{"formula": "trigonal In₂GaAlN₄", "sg": "P3m1, no. 156", "case": "(112̄0) slab, thickness t = 5.1 Å", "xc": "DFT-PBE", "electron affinity [eV]": 4.59}